Simulation summary

PtAgBi<sub>2</sub> (10-10) surface (space group P-3m1, #164), 11.5 Å thick / HSE06 / density of states within about 0.2 eV of the Fermi level 0.336 states/eV per atom
Ti<sub>3</sub>Ni<sub>5</sub> (space group P4/mmm, #123) / r2SCAN / density of states within about 0.2 eV of the Fermi level 0.585 states/eV per atom
LaNiRuGe<sub>2</sub> (100) surface (space group I-4m2, #119), 8.1 Å thick / r2SCAN+rVV10 (remark: doubtful: the cells may differ in a second way, such as a distortion that only some of them made, so their differences needn't come from the stated change) / density of states within about 0.2 eV of the Fermi level 0.527 states/eV per atom
Mg2Rh (space group Cmcm) / WC / density of states within about 0.2 eV of the Fermi level 0.284 states/eV per atom
Co<sub>2</sub>Pt<sub>2</sub>Ni<sub>3</sub> (space group R3m, #160) / PBEsol / density of states within about 0.2 eV of the Fermi level 1.161 states/eV per atom / spin polarisation near the Fermi level -69.94 % / largest spin moment on one atom 1.847 μB
TiRh<sub>2</sub> (100) surface (space group Cmmm, #65), 7.6 Å thick / r2SCAN / density of states within about 0.2 eV of the Fermi level 0.712 states/eV per atom
Sc3Rh (space group Pnma), (010) surface, 8.4 Å film / r2SCAN / density of states within about 0.2 eV of the Fermi level 1.350 states/eV per atom
Nb<sub>5</sub>Ru<sub>6</sub>Pt (001) surface (space group Immm, #71), 6.3 Å thick / r2SCAN+SOC / density of states within about 0.2 eV of the Fermi level 1.022 states/eV per atom
Hf<sub>2</sub>TiVN<sub>4</sub> (space group R-3m, #166) / r2SCAN / density of states within about 0.2 eV of the Fermi level 0.470 states/eV per atom / shear modulus (Hill average) 174.6 GPa / Young's modulus (Hill average) 432.8 GPa / elastic constant C11 494.5 GPa / elastic constant C12 163.1 GPa / elastic constant C13 173.4 GPa
HfCrP (space group Pnma), (001) surface, 3.7 Å film / r2SCAN / density of states within about 0.2 eV of the Fermi level 0.723 states/eV per atom / spin polarisation near the Fermi level -13.84 % / largest spin moment on one atom 1.749 μB
Au<sub>6</sub>GeBi<sub>2</sub> (0001) surface (space group P-3m1, #164), 11.6 Å thick / HSE06 / density of states within about 0.2 eV of the Fermi level 0.309 states/eV per atom
SrPt<sub>2</sub>SnAs (space group P2<sub>1</sub>/m, #11) / LDA / density of states within about 0.2 eV of the Fermi level 0.473 states/eV per atom
Sc5Ag4Zn (space group P4/mmm), (110) surface, 4.8 Å film / HSE06 / density of states within about 0.2 eV of the Fermi level 0.849 states/eV per atom
Ag3Al (space group C2/m), (100) surface, 10.0 Å film / PBEsol / density of states within about 0.2 eV of the Fermi level 0.302 states/eV per atom
TaNbIn (100) surface (space group I4mm, #107), 5.2 Å thick / PBEsol / density of states within about 0.2 eV of the Fermi level 1.062 states/eV per atom
La<sub>6</sub>In<sub>2</sub>N (111) surface (space group Fm-3m, #225), 11.6 Å thick / PBEsol / density of states within about 0.2 eV of the Fermi level 1.263 states/eV per atom
Cu<sub>4</sub>Al<sub>3</sub> (space group R3m, #160) / OFR2 / density of states within about 0.2 eV of the Fermi level 0.229 states/eV per atom
BaPd4B (space group Pnma), (001) surface, 11.9 Å film / r2SCAN / density of states within about 0.2 eV of the Fermi level 0.245 states/eV per atom
Zr<sub>5</sub>Te<sub>4</sub> (101) surface (space group I4/m, #87), 14.3 Å thick / r2SCAN+SOC / density of states within about 0.2 eV of the Fermi level 0.706 states/eV per atom
Ni<sub>2</sub>AgCuIn<sub>8</sub> (110) surface (space group P422, #89), 4.6 Å thick / r2SCAN (remark: doubtful) / density of states within about 0.2 eV of the Fermi level 0.587 states/eV per atom
PdNi<sub>2</sub>Sn<sub>4</sub> (001) surface (space group C2/m, #12), 15.2 Å thick / SG4 / density of states within about 0.2 eV of the Fermi level 0.574 states/eV per atom
LaIn<sub>3</sub>Bi<sub>2</sub> (001) surface (space group C2/c, #15), 13.8 Å thick / optPBE-vdW (remark: doubtful) / density of states within about 0.2 eV of the Fermi level 0.434 states/eV per atom
Ti5NbZn6 (space group Immm), (001) surface, 5.9 Å film / PBEsol / density of states within about 0.2 eV of the Fermi level 1.146 states/eV per atom / spin polarisation near the Fermi level 2.18 %
Mg<sub>6</sub>Pt<sub>5</sub>Ag (001) surface (space group P2/m, #10), 20.5 Å thick / HSE06 / density of states within about 0.2 eV of the Fermi level 0.239 states/eV per atom